Simulation summary

ordered Ti1.5Zr0.5CAs (P3m1) by PET-OMat-S (machine-learned potential) => Voigt–Reuss–Hill shear modulus 94.56 GPa, VRH Young's modulus 238.0 GPa, elastic stiffness constant C11 253.8 GPa, elastic stiffness constant C12 105.2 GPa, elastic stiffness constant C13 122.8 GPa, elastic stiffness constant C33 273.2 GPa
Pt3Cu2 intermetallic (R-3m), under an applied pressure of 16 GPa by r2SCAN => ΔV/V0 -5.852 %
lanthanum bismuth aluminum oxide LaBiAl2O6 (R3), +2% (0001) biaxial strain by MACE-MPA-0 (machine-learned potential) => strain energy Es 10.75 meV atom⁻¹, mean in-plane normal stress in the tension-positive convention 7.337 GPa
ordered CuTa0.5Nb0.5O3 (C2/m) by PBEsol+U (remark: doubtful: it includes the strain energy of another functional's geometry) => CuNbO3–CuTaO3 mixing energy (C2/m endmembers as reference) 2.572 meV atom⁻¹
A15 Nb3Rh, -2% (111) biaxial strain by MACE-MPA-0 (machine-learned potential) => wavenumber of the lowest-lying optical phonon at the Brillouin zone centre (negative if imaginary) 104.3 cm-1
Rh2ZnAl intermetallic (Fm-3m) by OFR2 => DOS near EF (about ±0.2 eV) 0.272 states/eV per atom, average vF 8.002 10⁵ m/s
W2TiMoTe8 (P3m1) by rVV10 => formation enthalpy -0.16 eV per atom
PbHgBr2I2 (C2/m) by HSE06+D3(BJ) => calculated band gap 2.09 eV